Computed values

Calculations on gaseous [NiCl2]2 with PBE0-D3(BJ) (remark: a ground state's spin is unsure) yield an energy of the quintet relative to the singlet of 1.8 kJ/mol. With RPBE on rescaled rev-vdW-DF2 geometries, we obtain for a single substitutional Hf impurity in the surface plane of Ti(0001) (remark: the same calculation in rev-vdW-DF2 missed its lab check on pure metals; magnetic, but relaxed without spin; reference state: magnetic, but relaxed without spin) an energy of the impurity at this site relative to the same kind of site 4.5 Å deep (negative means more stable here) of -0.11 eV. With HSE06 (partly with r²SCAN force constants) + T-matrix and Boltzmann transport, we obtain for Au on Ge's site in zinc-blende GeSi [F-43m] (ordered model, charge -1, no free-carrier scattering, 1e20 defects/cm³) (remark: the same calculation in r2SCAN missed its lab check on dopants that give free carriers; rough, as its electronic state depends on the k-points; the real, disordered material conducts heat much less well; the force constants are rough) a κ_lat at 300 K with the defects modeled as pure mass disorder of 48.8 W/mK and a phonon thermal conductivity at 300 K with defect-induced force-constant changes but no mass difference of 34.4 W/mK. With B2GP-PLYP-D3(BJ)//ωB97X-D3(BJ), we obtain for the gas-phase dissociative electron attachment e⁻ + SiCpMe2 → SiMe2⁻ + Cp (remark: not checked against measurements) a thermodynamic threshold (T = 0 K) of 1.69 eV. With r²SCAN ΔSCF on HSE06 geometries, we obtain for a Si atom (bonded to 4 Si at 2.33 to 2.36 Å; 2.6 Å from the defect's centre; 6.5 Å into the Si from the interface) at interstitial H (charge -1; 9.1 Å into the Si from the interface) in a stack of Si(001) with an overlayer of SiO2 (model 2) (remark: atoms' shifts narrowly missed their lab check; one small model of the interface; the frozen core made Si's shifts 12% too large in test molecules) a Si 2p core-level shift relative to the mean binding energy inside defect-free Si of -0.54 eV. Calculations on the etch step F2(g) → F (on a further Si and a further Si) + F (on the site's own Si), with the surface's Si-Si parted (the first reaction of F2 near the Si-Si dimer bond of (*Si)2(*SiF)SiF; biaxially strained by +2%) on dimerized Si(100)-(2×1) with one terminal Si-F bond per dimer atom (periodic slab with a lateral area of 1.23 nm²) with rev-vdW-DF2//r²SCAN+rVV10 (remark: not checked against measurements) yield an adsorption energy ΔE_ads of the unreacted species (more negative = more strongly bound) of -0.10 eV and a product energy relative to the separated reactants of -6.41 eV. Calculations on the gas-phase reaction SiH3I → SiH2I + H with RPBE//PBE0-D3(BJ) (remark: not checked against measurements) yield a reaction enthalpy ΔrH at T = 298 K of 341.7 kJ/mol. With rev-vdW-DF2, we obtain for MoOBr3 [P21/c] (remark: open d shells are described poorly without a U) a maximum phonon frequency without LO-TO splitting of 926 1/cm, a ZPE of 0.037 eV per atom and a phonon entropy at 298 K per mole of formula units of 183.2 J/(mol K). With a collision-limit estimate on PBE0-D3(BJ), we obtain for the gas-phase reaction SbMe2(tBu) → SbMe2 + tBu (remark: not checked against measurements) a log10 of an upper bound on the high-pressure rate constant in s⁻¹ at 200 °C of -2.1, a log10 of an upper bound on the high-pressure rate constant in s⁻¹ at 300 °C of 1.7 and a log10 of an upper bound on the high-pressure rate constant in s⁻¹ at 400 °C of 4.4. With ωB97M-V/SMD//B3LYP-D4, we obtain for the oxidation by aqueous H2O2 of the Si–Si bond in silicon modeled as a SiH2(OH)–Si(SiH3)3 cluster (3 additional explicit water molecules, 1 M etchant, stepwise oxidation) (remark: this method missed its lab check) a Gibbs energy change ΔG for forming the prereaction complex from the separated reactants at 25 °C of 22.4 kJ/mol, a Gibbs free energy of the first transition state (Si-O bond formation and H transfer) relative to the separated reactants at 25 °C of 74.2 kJ/mol, a G(INT2, adduct) − G(separated reactants) at 25 °C of 35.6 kJ/mol, a Gibbs energy of the third transition state relative to the separated reactants (Si-O forms, Si-Si breaks, O-O breaks and H transfer, 25 °C) of 86.0 kJ/mol and a free energy of the product complex with respect to the isolated reactants at 25 °C of -480.9 kJ/mol. With ωB97M-V//ωB97X-D3(BJ), we obtain for H⁻ production by DEA to gas-phase SnHCl2 with SnCl2 as the neutral fragment (remark: not checked against measurements) a thermodynamic threshold (T = 0 K) of 0.28 eV. With harmonic transition-state theory on rev-vdW-DF2, we obtain for the reaction Si(CH3)2(OC(CF3)(CHC(CF3)(O)))* → hfac* + Si(CH3)2* on Ir(111) (hfac: hexafluoroacetylacetonate) (remark: this method missed its lab check on barriers) a 200 °C forward rate constant, log10(k/s⁻¹) of 6.9, a 300 °C forward rate constant, log10(k/s⁻¹) of 8.1, a 400 °C forward rate constant, log10(k/s⁻¹) of 9.0 and a log10 of the site-normalized backward rate constant in s⁻¹ at unit coverages, 300 °C of 9.7.